Computed values

sapphire (Al2O3), hafnium dopant on an aluminum site next to a nitrogen dopant on an oxygen site (Hf_Al–N_O), lowest formation energy configuration for each q by hybrid DFT (HSE06) (remark: the supercell may bias an open shell's anisotropy; not checked against measurements) -> lowest principal value of the elastic dipole tensor for q = -1, EF = E_VBM (positive = expansive) 13.3 eV, middle of the three eigenvalues of the elastic dipole P, charge state q = -1, Fermi level pinned at the VBM, P > 0 for expansion 26.2 eV, maximum principal elastic dipole, charge -1, EF − E_VBM = 0 (positive for expansion) 31.5 eV